Computed values

We ran DFT-HSE06 on tantalum atom replacing molybdenum in a free-standing 2H-MoSe2 monolayer (remark: depends on the cell's size; such values missed their lab check) and found that its transition level above valence band (+1/0) is -0.23 eV, its transition level below conduction band (+1/0) is 2.21 eV and its transition level relative to the vacuum level (+1/0) is -5.96 eV.
When the reaction HI* + O* → OH* + I* on W(110) is calculated with RPBE//rev-vdW-DF2 (remark: not checked against measurements), the reaction energy (each species adsorbed separately) is -1.05 eV.
We ran PBEsol ΔSCF on r²SCAN+rVV10 geometries on a Cl atom (in Cl2Si; bonded to Si; one of 2 alike) of reacted SiCl2 (inserted into a surface Si-Si bond) on H/Si(100)-(2×1) (1 ML, one H per dimer atom) (adsorbate coverage of 0.85 per nm²) (remark: not checked against measurements; other products may be lower) and found that its core-level Cl 2p3/2 binding-energy shift (relative to Cl bonded to Si in gaseous SiCl2) is -2.26 eV.
We ran r²SCAN with HSE06 band edges on In on W's site in WO3 (P21/c) (with the pure elements as reservoirs) (remark: not checked against measurements) and found that its formation energy with Fermi level in mid gap is 7.29 eV and its most stable charge with Fermi level in mid gap is -3 e.
We ran LAK on r²SCAN geometries on Sn-doped GaN (P63mc, 6.25% of Ga sites substituted, 2.7×10²¹ cm⁻³) (neutral dopants arranged periodically, fixed undoped r2SCAN cell, without spin-orbit interaction) (remark: the same calculation in HSE06 missed its lab check) and found that its rise of the absorption edge (undoped host with as many electrons in rigid bands) is 2.174 eV, its optical effective mass (undoped host with as many electrons in rigid bands) is 0.626 m_e and its unscreened plasma energy (undoped host with as many electrons in rigid bands) is 2.46 eV.
When the second transition state in the aqueous cleavage of the Ga-O bond of Ga(OH)2(H2O)-OZn(OH)(H2O)2 (a cluster model of an oxide of In, Ga, Zn or Sn, such as IGZO or ITO) by HF (3 further explicit waters, etchant at 1 mol/L, a path on which the metal first binds the new group; at this point: Ga-O breaks) is calculated with ωB97M-V/SMD//B3LYP-D4, the Ga-O Wiberg bond order (bond to the leaving group) is 0.13, the intrinsic atomic orbital charge on the central Ga is 1.36 e and the intrinsic atomic orbital charge on the leaving O is -1.02 e.
When a Zn atom (with a share of the trapped electrons; neighbours O at 1.98, 2.00 and 2.02 Å; nearest metal Zn at 2.52 Å; 1.86 Å from the defect) at an O vacancy (charge 0; the missing O was bonded to 4 Zn; nearest metals Zn at 1.5 Å, Zn at 1.8 Å, Zn at 1.9 Å, Zn at 3.2 Å and Zn at 3.3 Å) in amorphous mixed oxide of indium, gallium and zinc in the atomic proportions 1:1:4 is calculated with LAK on r²SCAN geometries (remark: such values missed their lab check; a learned potential made the glass), the quadrupole coupling C_Q of ⁶⁷Zn is -8.5 MHz and the field-gradient asymmetry η is 0.20.
We ran PBE0-D3(BJ) on gaseous MgBr and found that its Mg-Br distance (centre to ligand) is 2.363 Å, its intrinsic atomic orbital charge on the central Mg is 0.85 e and its Bader charge on the central Mg is 0.85 e.
We ran PBEsol ΔSCF on r²SCAN+rVV10 geometries on a P atom (in PH2; bonded to 2 H, and to 3 Ru of the surface) of reacted PH3 (split into PH2 (on Ru) and H (on Ru)) on Ru(0001), with a quarter layer of O in hcp hollows (2×2) (coverage 0.99 per nm²) (remark: its lab check passed, but had no case like this; other products may be lower) and found that its core-level P 2p3/2 binding energy (from the Fermi level, calibrated to one measured line) is 129.57 eV.
We ran r²SCAN+rVV10 on the etch step (*Ge)(*GeH)(*Si)Si(OH) + HF(g) → (*GeH)(*Si)SiF(OH) + *GeH (HF breaking the Si-Ge back bond) on Si0.5Ge0.5(100) with Si–OH and Ge–H on every dimer, alternating between the two sides of the row (central Si, starting bonds to O/Si/Ge/Ge = 1.66/2.36/2.39/2.47 Å, dissociation of the 2.39 Å bond, 1.22 nm² per cell) (remark: one random arrangement of the alloy) and found that its Si-F distance at the transition state (a bond that the reaction forms) is 2.06 Å, its Ge-H distance at the transition state (a bond that the reaction forms) is 1.74 Å, its F-H distance at the transition state (a bond that the reaction breaks) is 1.31 Å, its Si-Ge distance at the transition state (a bond that the reaction breaks) is 2.75 Å and its lower bound on the transition state's imaginary frequency is 806 cm-1.
We ran DFT-r2SCAN on O at the asymmetric 35.4° grain boundary (1 -4 1)/(-11 -4 5) (Σ27) in bcc Mo (most stable arrangement found, 3.17 solute atoms per nm²) (remark: not checked against measurements; the solute changed the boundary's structure) and found that its segregation energy from its most stable site in bulk Mo (negative if bound) (mean per solute atom) is -2.87 eV.
When an O atom (bonded to 3 Hf at 2.07 to 2.21 Å; 4.2 Å into the amorphous HfO2 from the electrode's outer plane) in a stack of TaN(001)/amorphous HfO2/TaN(001) is calculated with r²SCAN ΔSCF (remark: atoms' shifts narrowly missed their lab check; one small model of the interface; the oxide's binding energies are probably too high), the core-level O 1s binding energy (from the Fermi level, calibrated to one measured line) is 531.51 eV.
When the gas-phase dissociation AlF3(NCMe)⁺ → AlF3 + MeCN⁺ (NCMe: acetonitrile) is calculated with ωB97M-V//ωB97X-D3(BJ) (remark: not checked against measurements; unsure, as CCSD(T) disagrees), the dissociation energy at 0 K is 1.20 eV.
When GeF2(OH)4²⁻ (aq) (octahedral, S = 0) is calculated with ωB97M-V/SMD//B3LYP-D4 with no outer waters, the intrinsic atomic orbital charge on Ge is 1.72 e, the mean intrinsic atomic orbital charge per F ligand is -0.68 e, the mean intrinsic atomic orbital charge per hydroxide ligand is -0.59 e and the intrinsic atomic orbital charge on the most positive H is 0.375 e.
We ran optB88-vdW//rev-vdW-DF2 on c-CH(O)CH2CH2CHCHCH2CH2CH/Rh(211) (remark: the same calculation in rev-vdW-DF2 missed its lab check) and found that its formation energy (against H2O(g), CH4(g) and H2(g)) is 6.30 eV.
When the reaction CH3NC(CH3)N* → CH3CNCH3* + N* on Ru/Si-terminated CsCl-type RuSi(110) is calculated with optB88-vdW//rev-vdW-DF2 (remark: not checked against measurements), the reaction energy (each species adsorbed separately) is 0.20 eV.
When the elementary step cyclo-C5* → CCCCC* on the Ir(111) surface (ring-C5: a ring of bare carbon atoms) is calculated with RPBE//rev-vdW-DF2, the activation barrier from the adsorbed reactant is 0.20 eV.
We ran ωB97M-V//PBE0-D3(BJ) on the gas-phase reaction ZrCp(NMe2)3 + HF → ZrCpF(NMe2)2 + HNMe2 (remark: not checked against measurements) and found that its reaction enthalpy at 298 K is -121.6 kJ/mol, its Gibbs energy of reaction at 298 K and 1 bar is -131 kJ/mol, its Gibbs energy of reaction at 500 K and 1 bar is -138 kJ/mol and its Gibbs energy of reaction at 700 K and 1 bar is -144 kJ/mol.
We ran ωB97M-V//ωB97X-D3(BJ) on the gas-phase dissociation AlH(NEt2) → Al(NEt2) + H (remark: not checked against measurements) and found that its bond dissociation energy at 0 K is 1.62 eV.
We ran HSE06 on r²SCAN+rVV10 geometries on perovskite-type SrTiO3 in which barium replaces 4 of the strontium atoms in 8 formula units (one quasi-random cell, (001) film at +1% biaxial strain, space group Ama2) (remark: not checked against measurements; for one orientation of the dopants) and found that its computed band gap is 3.61 eV.
We ran DFT-r2SCAN on an In-on-Be substitution in wurtzite beryllium monoxide (P63mc, #186) and found that its unpaired electrons (charge +1) is 0.0, its unpaired electrons (charge 0) is 1, its unpaired electrons (charge -1) is 0.0, its unpaired electrons (charge -3) is 0.0 and its local moment on the In atom (charge 0, in its PAW sphere) is 0.30 μB.
When a single aluminum atom on the (100) face of copper is calculated with r²SCAN+rVV10, the distance to the nearest Cu atom (at the easiest hop's saddle) is 2.33 Å, the height above the clean surface's outermost atom (at the easiest hop's saddle) is 1.89 Å, the Bader charge (at the easiest hop's saddle) is 0.80 e and the magnitude of its Hirshfeld spin moment (at the easiest hop's saddle) is 0.00 μB.
We ran DFT-r2SCAN on a Zn atom (bonded to 5 O; 3.95 Å from the defect) at an O vacancy holding one H (charge -1; as H on metal; the missing O was bonded to 1 In, 1 Ga and 2 Zn; nearest metals Ga at 1.7 Å, Zn at 2.0 Å, Zn at 2.4 Å, In at 3.1 Å and Ga at 3.2 Å) in a-InGaZnO4 (remark: such values missed their lab check; a learned potential made the glass; it may ionize in a larger cell; metals trap two of the electrons, and in HSE06 such forms are almost never as stable as charge +1) and found that its quadrupole coupling C_Q of ⁶⁷Zn is 15.7 MHz and its field-gradient asymmetry η is 0.57.
We ran PBEsol ΔSCF on r²SCAN+rVV10 geometries on an O atom (in a molecule with no bond to the surface; bonded to H and C; accepting an H bond from O, donating an H bond to O) of intact adsorbed iPrOH on trimethylsilylated α-cristobalite SiO2(101) (2.4 OSiMe3/nm², 2.4 OH/nm²) (adsorbate coverage of 0.61 per nm²) (remark: not checked against measurements; one of several forms of this termination) and found that its core-level O 1s binding-energy shift (relative to O bonded to H and C in gaseous iPrOH) is -1.08 eV.
We ran ωB97M-V//ωB97X-D3(BJ) on gaseous CH3OCH2CH2O (remark: not checked against measurements) and found that its adiabatic electron affinity is 1.82 eV.
When a 180° domain wall of (100) orientation in Hf0.5Zr0.5O2 in its polar orthorhombic Pca2_1 structure (with the tetragonal pattern kept and the polar layers in register, cations ordered in planes that alternate along c, at +2% biaxial strain across the polar axis) is calculated with r²SCAN+rVV10, the mean bond length of Hf (inside a domain) is 2.164 Å, the mean bond length of Zr (inside a domain) is 2.180 Å, the mean bond length of Hf (at the wall) is 2.156 Å, the mean bond length of Zr (at the wall) is 2.184 Å, the mean bond length of Hf (at the moving wall's transition state) is 2.196 Å and the mean bond length of Zr (at the moving wall's transition state) is 2.202 Å.
When an In atom (bonded to 5 O at 2.05 to 2.29 Å) in amorphous In-Ga-Zn oxide (In:Ga:Zn = 10:1:1) (defect-free, quenched sample 1) is calculated with r²SCAN with semicore states (remark: such values missed their lab check, which had only other elements; a learned potential made the glass), the quadrupole coupling C_Q of ¹¹⁵In is 202 MHz.
When the band of the bend of NH bonded to two Si (the higher in wavenumber of 2 such; 2 modes per cell) at the reacting site before the step N-H* + MoCl5 → N-MoCl4* + HCl on (0001) face of beta-Si3N4 carrying 6.0 NH2 sites and 6.0 NH sites per nm² (lateral cell size 1.5 nm²) is calculated with DFT-PBEsol (remark: such values missed their lab check in r2SCAN+rVV10), the harmonic wavenumber (intensity-weighted mean) is 1190 cm-1.
When wurtzite-structure GaN with 25% of its cation sites occupied by Sc ((0001) film, 0% biaxial strain, one Ga36Sc12N48 SQS) is calculated with r²SCAN+rVV10 (remark: not checked against measurements), the longitudinal sound speed along c at open circuit is 7.35 km/s.
We ran r²SCAN+rVV10 on the band of the twist of NH2 bonded to Al and Hf (mixed with the wag of NH2 bonded to Al and Hf; one mode per cell) at the reacting site after the step N-H* + Hf(NMe2)4 → N-Hf(NMe2)3* + HNMe2 on AlN(10-10) fully covered with Al–NH2 and N–H groups (one adsorbate per top-layer Al or N) (lateral cell size 0.9 nm²) (remark: noisy force constants; the product may have lower forms) and found that its share of the named motion in the band is 52 %.
We ran scalar-relativistic Hartree-Fock on an isolated pair of neutral Cd and Ir atoms (lowest electronic state found, head-on collision, by centre-of-mass energy) (remark: not checked against measurements; lacks spin-orbit coupling, which matters here) and found that its distance of closest approach (at 1 eV) is 2.291 Å, its distance of closest approach (at 3 eV) is 2.091 Å, its distance of closest approach (at 10 eV) is 1.825 Å, its distance of closest approach (at 30 eV) is 1.553 Å and its distance of closest approach (at 100 eV) is 1.247 Å.
We ran DFT-r2SCAN on interstitial N in RhSi (Pnma) (most stable site, N next to 3 Si and 1 Rh, N taken from N2 gas) (remark: not checked against measurements) and found that its solution energy (without zero-point energy) is 2.06 eV and its solution energy (with zero-point energy) is 2.10 eV.